DFT results

## θ-aluminum(III) oxide (C2/m), Hf_Al defect, charge 0, spin 1/2, on the Al site with 6 O at a mean 1.93 Å, about Cs symmetry, nucleus: O with 3 Al at 1.80 to 1.99 Å and 1 Hf at 2.25 Å, 2.25 Å from the atom with the most spin, mean of 2 alike
HSE results
¹⁷O HFC principal value A_ii (lowest in magnitude): -11.6 MHz
¹⁷O A-tensor eigenvalue of intermediate magnitude: -12.0 MHz
largest-magnitude principal value of the ¹⁷O hyperfine tensor: -15.4 MHz
core spin-polarisation contribution to A_iso(¹⁷O): 0.43 MHz

## monoclinic gallium sesquioxide, In_Ga-O_i associate, charge -1, spin 1/2, on the Ga site with 6 O at a mean 2.00 Å, about C1 symmetry, nucleus: O with 3 Ga at 1.86 to 1.92 Å, 2.15 Å from the atom with the most spin
HSE results
remark: this charge is never the stable one
¹⁷O HFC principal value A_ii (lowest in magnitude): -27.4 MHz
¹⁷O A-tensor eigenvalue of intermediate magnitude: -28.2 MHz
largest-magnitude principal value of the ¹⁷O hyperfine tensor: -117 MHz
core spin-polarisation contribution to A_iso(¹⁷O): 24.8 MHz

## HfZrO4 (Pc), Sc on Hf's site next to Si on Hf's site, polar orthorhombic phase, Hf and Zr in alternate (001) planes, charge 0, spin 1/2, about C1 symmetry, nucleus: O with 1 Sc at 2.04 Å, 1 Zr at 2.10 Å and 1 Hf at 2.17 Å, 2.93 Å from the atom with the most spin
HSE results
remark: a lower, rearranged state exists
¹⁷O HFC principal value A_ii (lowest in magnitude): -0.96 MHz
¹⁷O A-tensor eigenvalue of intermediate magnitude: -1.04 MHz
largest-magnitude principal value of the ¹⁷O hyperfine tensor: -12.0 MHz
core spin-polarisation contribution to A_iso(¹⁷O): 2.90 MHz

## m-zirconium(IV) oxide, vanadium substituting for zirconium, charge +2, spin 1/2, about C1 symmetry, nucleus: O with 1 V at 1.71 Å and 2 Zr at 2.28 to 2.45 Å, 2.6 Å from the atom with the most spin
HSE results
remark: a lower, rearranged state exists
¹⁷O HFC principal value A_ii (lowest in magnitude): -0.17 MHz
¹⁷O A-tensor eigenvalue of intermediate magnitude: -0.78 MHz
largest-magnitude principal value of the ¹⁷O hyperfine tensor: -13.3 MHz
core spin-polarisation contribution to A_iso(¹⁷O): 3.50 MHz

## ferroelectric orthorhombic hafnium(IV) oxide, Mg_Hf-Si_Hf associate, charge -3, spin 1/2, about C1 symmetry, nucleus: O with 3 Hf at 2.07 to 2.14 Å, 2.72 Å from the atom with the most spin
HSE results
remark: the electron may be partly the host's own
¹⁷O HFC principal value A_ii (lowest in magnitude): -35.6 MHz
¹⁷O A-tensor eigenvalue of intermediate magnitude: -35.7 MHz
largest-magnitude principal value of the ¹⁷O hyperfine tensor: -47.3 MHz
core spin-polarisation contribution to A_iso(¹⁷O): 2.35 MHz